Calculated properties

* intermetallic MnNiPtAl (F$\bar{4}$3m, cubic): r2SCAN colour CIELAB (L*) 71, colour CIELAB (a*) 2, colour CIELAB (b*) -1, colour CIELAB (C*) 2
* YCrGeO$_{5}$ (Pbam, orthorhombic): r2SCAN+U bulk modulus 186 GPa